Relaxed structures from a DFT study of a free-standing (110) film of 6 cation layers cut from tetragonal (P42/nmc) ZrO2; indexed on a 3.6 × 3.6 × 5.2 Å cell, with 2 × (O replaced by NH) on each face per 26 Å² cell

They can include metastable forms, forms that only their symmetry keeps from distorting, and reference structures, such as a clean host or a free molecule. Many lattices were held, and may come from another functional. Learned potentials proposed many of the starting structures, and made any amorphous part.

A film (4 H, 4 N, 20 O and 12 Zr atoms), relaxed in r2SCAN+rVV10:
40
Lattice="5.0837 0 0 0 5.2038 0 0 0 30.9" pbc="T T F"
H 3.474 1.829 6.976
H 4.595 0.74 7.367
N 3.932 1.403 7.783
O 1.219 4.175 8.033
Zr 0.087 2.915 9.136
Zr 2.493 0.089 9.213
O 1.319 1.58 10.064
N 3.772 3.99 10.074
O 3.818 1.387 10.476
O 1.272 4.16 10.614
Zr 4.99 0.187 11.599
Zr 2.62 2.772 11.619
O 1.359 1.122 12.74
O 3.848 4.216 12.814
O 3.856 1.638 12.971
O 1.402 3.665 13.083
Zr 2.532 0.086 14.145
Zr 0.019 2.697 14.221
O 3.813 1.102 15.456
O 1.272 1.616 15.455
O 3.813 3.743 15.455
O 1.271 4.298 15.456
Zr 2.524 2.695 16.689
Zr 0.008 0.083 16.767
O 1.137 3.658 17.825
O 3.765 1.634 17.942
O 3.776 4.212 18.097
O 1.179 1.115 18.173
Zr 2.637 0.186 19.315
Zr 5.006 2.768 19.29
O 1.271 4.154 20.298
O 3.814 1.383 20.436
O 1.231 1.571 20.843
N 3.853 3.987 20.836
Zr 0.052 0.084 21.698
Zr 2.457 2.911 21.776
O 1.321 4.167 22.879
N 3.707 1.409 23.132
H 3.052 0.753 23.569
H 4.178 1.848 23.924

A film (4 H, 4 N, 20 O and 12 Zr atoms), relaxed in r2SCAN+rVV10:
40
Lattice="5.0837 0 0 0 5.2038 0 0 0 30.8" pbc="T T F"
H 1.784 3.37 6.992
H 0.644 4.514 7.074
N 1.235 3.917 7.658
O 3.805 1.284 7.883
Zr 2.636 0.061 9.007
Zr 4.957 2.526 9
O 1.267 1.312 9.826
N 3.795 3.891 9.856
O 3.802 1.29 10.51
O 1.256 3.905 10.464
Zr 2.519 2.646 11.482
Zr 5.052 5.127 11.497
O 1.273 1.263 12.45
O 3.788 3.881 12.55
O 3.808 1.277 13.076
O 1.245 3.876 13.06
Zr 2.508 0.012 14.074
Zr 5.029 2.594 14.094
O 1.24 1.304 15.08
O 3.771 3.906 15.121
O 3.774 1.311 15.651
O 1.226 3.914 15.671
Zr 5.049 0.004 16.682
Zr 2.496 2.611 16.672
O 1.151 1.392 17.654
O 3.769 3.907 17.722
O 3.722 1.314 18.21
O 1.224 3.973 18.32
Zr 5.006 2.564 19.229
Zr 2.608 5.179 19.322
O 1.308 1.37 20.239
O 3.895 3.931 20.313
N 3.848 1.326 20.891
O 1.389 4.011 20.97
Zr 0.11 0.158 21.765
Zr 2.524 2.531 21.757
O 1.293 1.376 22.879
N 3.907 3.904 23.108
H 4.53 3.304 23.655
H 3.368 4.418 23.808
